Calculated properties

a-InGaZnO4 (low density, 4.75 g/cc), O atom (bonded to 2 Ga and 1 Zn; 3.59 Å from the defect) at an O vacancy holding one H (charge +1; as H on metal; the missing O was bonded to 1 In, 1 Ga and 1 Zn; nearest metals Zn at 1.8 Å, Ga at 2.2 Å, In at 2.2 Å, Ga at 3.2 Å and Zn at 3.7 Å) by HSE06 on r2SCAN geometries (remark: such values missed their lab check; a learned potential made the glass) -> ¹⁷O quadrupole coupling constant (C_Q) 4.19 MHz